| Formula | Symmetry | Method | Remark | Excess enthalpy over a mechanical mixture of R-3m In3N2 and R-3m Hf3N2 [meV per atom] |
|---|---|---|---|---|
| monoclinic Hf2InN2 | P2/m, No. 10 | DFT-LDA | doubtful: the cell and its end members may not have kept one structure | -161.6 |
| monoclinic HfIn2N2 | Pm, No. 6 | rVV10 | doubtful: the cell and its end members may not have kept one structure | -87.90 |